Computed values

crystal; space group; system; method; me* [mₑ]
CdI2-type MgI2; P-3m1; sheet, 2 layers; PBE+D3(BJ); 0.42
Janus SSeSn; -; -; PBE+D3(BJ); 0.32